carbon (C) (#227), Al interstitial, charge -1
functional: GGA-PBEsol
remark: from a small supercell, whose images affect the defect strongly
distance from Al to C (the 4th nearest C): 1.88 Å
stretching force constant between Al and C (the 4th nearest C): 14.3 eV/Å²
distance from Al to C (the 5th nearest C): 1.90 Å
stretching force constant between Al and C (the 5th nearest C): 13.8 eV/Å²